Computed values

We ran SevenNet-l3i5 (machine-learned potential) on MoTi3Si4 [No. 6] (-4.5% biaxial strain parallel to (001), zero out-of-plane strain) and found that its energy difference ΔE with respect to the unstrained lattice is 84.19 meV atom⁻¹ and its mean in-plane stress σ∥ (positive = tensile) is -22.16 GPa.
When CdZn7Ba2 [No. 115] (under uniaxial strain of -2% in the [110] direction) is calculated with SevenNet-0 (machine-learned potential), the energy difference ΔE with respect to the unstrained lattice is 0.501 meV atom⁻¹ and the uniaxial stress (tension positive) is -0.341 GPa.
When Zn2MgO3 [No. 119] (biaxial ε∥ = +1%, (110) plane) is calculated with PET-OMat-S (machine-learned potential), the energy difference ΔE with respect to the unstrained lattice is 0.906 meV atom⁻¹ and the mean in-plane stress σ∥ (positive = tensile) is 1.117 GPa.
We ran PBEsol on Ir3Si [No. 140] (biaxial ε∥ = -3%, (110) plane) and found that its energy difference ΔE with respect to the unstrained lattice is 46.95 meV atom⁻¹ and its mean in-plane stress σ∥ (positive = tensile) is -18.23 GPa.
When Si2CGe [No. 26] (biaxial ε∥ = -0.5%, (100) plane) is calculated with CHGNet 0.3.0 (machine-learned potential) (remark: doubtful: it relaxed to a cell whose proportions differ from the given one's by over 8%), the energy difference ΔE with respect to the unstrained lattice is 0.482 meV atom⁻¹ and the mean in-plane stress σ∥ (positive = tensile) is -0.835 GPa.
When GeC [P63/mmc] (-3.6% uniaxial strain along [0001], other dimensions held) is calculated with r2SCAN+rVV10, the energy difference ΔE with respect to the unstrained lattice is 2.470 meV atom⁻¹ and the uniaxial stress (tension positive) is -1.298 GPa.
We ran r2SCAN+rVV10 on W2Mo2Se3Te5 [P3m1] (-4.5% biaxial strain in the (0001) plane) (remark: doubtful: two programs disagree under rev-vdW-DF2) and found that its energy difference ΔE with respect to the unstrained lattice is 60.27 meV atom⁻¹.
We ran PET-OMat-S (machine-learned potential) on Ni5Fe3 [No. 166] (biaxial ε∥ = -0.8%, (0001) plane) and found that its energy difference ΔE with respect to the unstrained lattice is 1.757 meV atom⁻¹ and its mean in-plane stress σ∥ (positive = tensile) is -3.233 GPa.
We ran r2SCAN on CuSc5Se6S2 [No. 160] (biaxial ε∥ = -1%, (0001) plane) and found that its energy difference ΔE with respect to the unstrained lattice is 1.659 meV atom⁻¹ and its mean in-plane stress σ∥ (positive = tensile) is -1.080 GPa.
We ran MACE-MPA-0 (machine-learned potential) on HfRb4Se4 [No. 121] (biaxial ε∥ = +1.5%, (001) plane) and found that its energy difference ΔE with respect to the unstrained lattice is 1.889 meV atom⁻¹ and its mean in-plane stress σ∥ (positive = tensile) is 0.396 GPa.
We ran SevenNet-0 (machine-learned potential) on Y3Tl [Pm-3m] (+1.5% biaxial strain in the (111) plane) and found that its energy difference ΔE with respect to the unstrained lattice is 1.825 meV atom⁻¹ and its mean in-plane stress σ∥ (positive = tensile) is 0.665 GPa.
We ran PBEsol on AgRu4MoNb2 [No. 123] (biaxial ε∥ = -3%, (001) plane) (remark: doubtful) and found that its energy difference ΔE with respect to the unstrained lattice is 7.178 meV atom⁻¹.
We ran MACE-MPA-0 (machine-learned potential) on Ni4PdIrGe4Si2 [No. 107] (biaxial ε∥ = +1.6%, (100) plane) and found that its energy difference ΔE with respect to the unstrained lattice is 3.685 meV atom⁻¹ and its mean in-plane stress σ∥ (positive = tensile) is 2.601 GPa.
When TiO [P-62m] (+1.5% biaxial strain in the (0001) plane, other dimensions held) is calculated with PBEsol, the energy difference ΔE with respect to the unstrained lattice is 7.654 meV atom⁻¹ and the mean in-plane stress σ∥ (positive = tensile) is 7.831 GPa.
We ran r2SCAN on Ti5Al [Cmmm] (-1.6% biaxial strain in the (001) plane) and found that its energy difference ΔE with respect to the unstrained lattice is 4.934 meV atom⁻¹ and its mean in-plane stress σ∥ (positive = tensile) is -2.528 GPa.
When SrB6 [No. 221] (under uniaxial strain of -2.25% in the [110] direction) is calculated with r2SCAN, the energy difference ΔE with respect to the unstrained lattice is 4.091 meV atom⁻¹ and the uniaxial stress (tension positive) is -5.484 GPa.
When Sc2S2Se [Immm] (+4.5% shear strain between [001] and [100]) is calculated with r2SCAN, the energy difference ΔE with respect to the unstrained lattice is 6.739 meV atom⁻¹ and the shear stress is 2.091 GPa.
When CaV2O6 [C2/m] (-1% uniaxial strain along [010]) is calculated with PBEsol, the energy difference ΔE with respect to the unstrained lattice is 0.519 meV atom⁻¹ and the uniaxial stress (tension positive) is -1.401 GPa.
When Ti2W3Si2C7 [No. 160] (under uniaxial strain of -2% in the [0001] direction) is calculated with PET-OMat-S (machine-learned potential), the energy difference ΔE with respect to the unstrained lattice is 4.040 meV atom⁻¹ and the uniaxial stress (tension positive) is -5.008 GPa.
When Ti4O5 [No. 87] (biaxial ε∥ = +1%, (001) plane) is calculated with SevenNet-0 (machine-learned potential), the energy difference ΔE with respect to the unstrained lattice is 1.709 meV atom⁻¹ and the mean in-plane stress σ∥ (positive = tensile) is 2.650 GPa.
We ran r2SCAN on ZnBa2O3 [No. 71] (uniaxial strain ∥ [100]: +2%, transverse dimensions constant) and found that its energy difference ΔE with respect to the unstrained lattice is 2.264 meV atom⁻¹ and its uniaxial stress (tension positive) is 2.353 GPa.
When VInO4 [No. 88] ([100], [001] shear strain component = +3%) is calculated with r2SCAN, the energy difference ΔE with respect to the unstrained lattice is 1.057 meV atom⁻¹ and the shear stress is 1.013 GPa.
We ran PBEsol on AlAg2NaCl6 [No. 146] (biaxial ε∥ = +0.8%, (10-10) plane) and found that its energy difference ΔE with respect to the unstrained lattice is 0.076 meV atom⁻¹ and its mean in-plane stress σ∥ (positive = tensile) is 0.314 GPa.
When BiCu6SbSe8 [No. 38] (biaxial ε∥ = +1.2%, (001) plane) is calculated with PBEsol, the energy difference ΔE with respect to the unstrained lattice is 1.027 meV atom⁻¹ and the mean in-plane stress σ∥ (positive = tensile) is 0.596 GPa.
When Sn2Pb3SSe4 [No. 160] (biaxial ε∥ = -1.5%, (0001) plane) is calculated with MACE-MPA-0 (machine-learned potential), the energy difference ΔE with respect to the unstrained lattice is 2.250 meV atom⁻¹ and the mean in-plane stress σ∥ (positive = tensile) is -0.833 GPa.
When CH8N4O4Te [No. 2] (biaxial ε∥ = -1%, (100) plane) is calculated with SevenNet-0+D3(BJ) (machine-learned potential), the energy difference ΔE with respect to the unstrained lattice is 0.134 meV atom⁻¹ and the mean in-plane stress σ∥ (positive = tensile) is -0.218 GPa.
When Ge7Si [Cm] (+2.25% uniaxial strain along [100]) is calculated with r2SCAN, the energy difference ΔE with respect to the unstrained lattice is 5.198 meV atom⁻¹ and the uniaxial stress (tension positive) is 3.494 GPa.
When Ga4AgNi [No. 123] (under uniaxial strain of -3% in the [001] direction) is calculated with PBEsol (remark: doubtful), the energy difference ΔE with respect to the unstrained lattice is 2.149 meV atom⁻¹.
We ran PBEsol on ZnPo [No. 186] (biaxial ε∥ = +2%, (0001) plane) and found that its energy difference ΔE with respect to the unstrained lattice is 6.289 meV atom⁻¹ and its mean in-plane stress σ∥ (positive = tensile) is 1.585 GPa.
When Al2Ir2FeMnNb2 [No. 115] (biaxial ε∥ = +0.75%, (001) plane) is calculated with MACE-MPA-0 (machine-learned potential), the energy difference ΔE with respect to the unstrained lattice is 0.810 meV atom⁻¹ and the mean in-plane stress σ∥ (positive = tensile) is 1.208 GPa.
We ran PET-OMat-S (machine-learned potential) on MnIn2SnO6 [R3] (+3% biaxial strain in the (10-10) plane, other dimensions held) and found that its energy difference ΔE with respect to the unstrained lattice is 20.78 meV atom⁻¹ and its mean in-plane stress σ∥ (positive = tensile) is 8.033 GPa.
When PbK2Cl4 [No. 12] (biaxial ε∥ = -0.8%, (001) plane) is calculated with r2SCAN, the energy difference ΔE with respect to the unstrained lattice is 0.542 meV atom⁻¹ and the mean in-plane stress σ∥ (positive = tensile) is -0.232 GPa.